Computed values

The reaction O-Mn(EtCp)* + NH3 → O-Mn(NH2)* + EtCpH (co-reactant's ligand exchange; following O-H* + Mn(EtCp)2 → O-Mn(EtCp)* + EtCpH; the grafted Mn is bonded to one O and one OH of the surface) on α-cristobalite SiO2(101) with 4.9 single silanols per nm² (1.63 nm² cell) was studied in rev-vdW-DF2//r2SCAN+rVV10 (remark: not checked against measurements; other bonds change too), where its reaction energy after desorption of the gaseous product, relative to the separated reactants equals -0.18 eV, its pre-desorption reaction energy, from separated reactants to adsorbed products equals -1.02 eV and its E_des of the gaseous product equals 0.84 eV.

Within optB88-vdW//rev-vdW-DF2, the reaction HI* → H* + I* on Ru(0001) precovered with 1.3 dmpd per nm² (1.59 nm² cell, dmpd: 2,4-dimethylpentadienyl) (remark: not checked against measurements; an adsorbed state may be short-lived) is found to have a reaction energy relative to isolated adsorbed species, without coadsorbate interactions of -2.23 eV.

Within r2SCAN+rVV10//rev-vdW-DF2, the reaction NH3* + Br* → NH2* + HBr* on Sc/Si-terminated ScSi(010) (axes c < a < b) (remark: not checked against measurements) is found to have a reaction energy relative to isolated adsorbed species, without coadsorbate interactions of 2.02 eV.

the reaction Ir(MeCp)(chd)* + O* → Ir(cyclo[C(CH2)CHCHCHCH])(chd)* + OH* on Ir(100) (chd: 1,3-cyclohexadiene) was studied in RPBE//rev-vdW-DF2 (remark: this method puts whole depositions too far uphill; an adsorbate's ring lies on the surface, and has nearly left its metal), where its reaction energy relative to isolated adsorbed species, without coadsorbate interactions equals -1.01 eV.